First-principles data

[RPBE//rev-vdW-DF2] the reaction SiH4* → SiH3* + H* on Mo(110) precovered with 6.2 I per nm², 1.12 nm² cell (remark: the layer rearranges into a higher form than its reference, and a lower one may exist; it may split as it lands; the saddle is mainly another motion than the bond's breaking; the reactant is unbound in this method, so this means little): activation energy (E_a) relative to the adsorbed reactant state = 0.26 eV
[rev-vdW-DF2] AlClI2* → AlI2* + Cl* over the clean Al-terminated D023-ZrAl3(110) surface (remark: this method missed its lab check): activation energy (E_a) relative to the adsorbed reactant state = 0.10 eV, apparent activation energy relative to the gas-phase reactant = -2.43 eV